DFT results

Formula; Space group; Case; Functional; Remark; Result; experiment
Fe2CoAu; P4/mmm, #123; -; PBE; -; "density of states within about 0.2 eV of the Fermi level 0.973 states/eV per atom; mean Fermi velocity 2.790 10⁵ m/s; spin polarisation near the Fermi level -68.34 %; largest spin moment on one atom 2.722 μB"; -
CoRuGeSi; Pmm2, #25; same cell size and shape as CoNiGeSi; LDA; -; "density of states within about 0.2 eV of the Fermi level 0.871 states/eV per atom; mean Fermi velocity 2.301 10⁵ m/s; spin polarisation near the Fermi level -11.41 %; largest spin moment on one atom 0.385 μB"; -
Mn2Pt3Ni3; P4mm; +3% uniaxial strain along [100]; vdW-DF-C09; -; "density of states within about 0.2 eV of the Fermi level 1.044 states/eV per atom; spin polarisation near the Fermi level 14.53 %; largest spin moment on one atom 3.567 μB"; -
rock-salt titanium nitride; -; -; r2SCAN; -; "density of states within about 0.2 eV of the Fermi level 0.409 states/eV per atom; mean Fermi velocity 7.300 10⁵ m/s; Drude plasma energy (mean over directions) 7.848 eV; resistivity times mean free path, ρλ (mean over directions) 6.022 10⁻¹⁶ Ω m²"; plasma energy = 7 eV
PdAu2In2Sb; P-4m2, #115; -; LDA; -; density of states within about 0.2 eV of the Fermi level 0.363 states/eV per atom; -
TiCu; P-6m2, #187; -; PBEsol; -; "density of states within about 0.2 eV of the Fermi level 1.072 states/eV per atom; mean Fermi velocity 2.932 10⁵ m/s"; -
Pb2Si3CGe4; R3m, #160; same cell size and shape as Sn2Si3CGe4; PBE; doubtful; density of states within about 0.2 eV of the Fermi level 0.205 states/eV per atom; -
ScTaC2; P6_3/mmc, #194; -0.5% biaxial strain parallel to (11-20); PBE; -; "density of states within about 0.2 eV of the Fermi level 0.151 states/eV per atom; energy relative to the unstrained cell 0.900 meV/atom; mean in-plane stress, positive in tension -2.368 GPa"; -
BaNaSi4; P2/m, #10; -; PBEsol; -; density of states within about 0.2 eV of the Fermi level 0.346 states/eV per atom; -
WAlN2; P3m1; -1.5% biaxial strain in the (0001) plane; PBE; -; "density of states within about 0.2 eV of the Fermi level 0.663 states/eV per atom; mean Fermi velocity 2.406 10⁵ m/s; energy relative to the unstrained cell 7.152 meV/atom; mean in-plane stress, positive in tension -6.928 GPa"; -
CuNi3Sn2Bi; Cm; -2% uniaxial strain along [001]; PBE; -; "density of states within about 0.2 eV of the Fermi level 0.557 states/eV per atom; energy relative to the unstrained cell 1.242 meV/atom; uniaxial stress, positive in tension -1.305 GPa"; -
MnPtTe2; Imm2, #44; +2.4% biaxial strain parallel to (001); PBE; -; "density of states within about 0.2 eV of the Fermi level 0.593 states/eV per atom; spin polarisation near the Fermi level -13.02 %; largest spin moment on one atom 3.879 μB"; -
Cu2NiSn; F-43m, #216; at 10 GPa; PBE; -; "density of states within about 0.2 eV of the Fermi level 0.363 states/eV per atom; mean Fermi velocity 8.829 10⁵ m/s"; -
InB4As5; R3m, #160; -; rSCAN; -; density of states within about 0.2 eV of the Fermi level 0.191 states/eV per atom; -
CoCrS2I2; -; two-dimensional crystal; optB88-vdW; -; "density of states within about 0.2 eV of the Fermi level 0.313 states/eV per atom; spin polarisation near the Fermi level 30.00 %; largest spin moment on one atom 2.958 μB"; -
La2Au4AgAl; R-3m; -; PBE; -; density of states within about 0.2 eV of the Fermi level 0.503 states/eV per atom; -